{"formula": "orthorhombic Hf2TiNiCu2Al3", "sg": "Amm2", "xc": "DFT (r2SCAN)", "E_form [eV per atom]": -0.50}
{"formula": "monoclinic Cu2Zn8Al", "sg": "C2/m", "xc": "DFT (r2SCAN)", "E_form [eV per atom]": 0.00}
{"formula": "rhombohedral Ca3Cu8Zn", "sg": "R3m", "xc": "DFT (r2SCAN)", "E_form [eV per atom]": -0.07}
{"formula": "monoclinic La3NiIn", "sg": "C2/m", "xc": "DFT (r2SCAN)", "E_form [eV per atom]": -0.38}
{"formula": "LaOsN3", "sg": "P21/c", "xc": "DFT (r2SCAN)", "E_form [eV per atom]": -0.51}
{"formula": "tetragonal VWMo", "sg": "I4mm", "xc": "DFT (r2SCAN)", "E_form [eV per atom]": -0.12}
{"formula": "tetragonal Sr2Cu4Sb3As", "sg": "P-4m2", "xc": "DFT (r2SCAN)", "E_form [eV per atom]": -0.52}
{"formula": "orthorhombic GdNiAl4", "sg": "Cmcm", "xc": "DFT (r2SCAN)", "E_form [eV per atom]": -0.57}
{"formula": "SrCaZn2Bi4", "sg": "I4mm", "xc": "r2SCAN+rVV10", "E_form [eV per atom]": -0.50}
{"formula": "hexagonal Sr5InGa5", "sg": "P-6m2", "xc": "DFT (r2SCAN)", "E_form [eV per atom]": -0.49}
{"formula": "Ba2YCo2F11", "sg": "P32", "xc": "r2SCAN+U", "E_form [eV per atom]": -3.54}
{"formula": "hexagonal Ti5Si3O", "sg": "P63/mcm", "xc": "DFT (r2SCAN)", "E_form [eV per atom]": -1.31}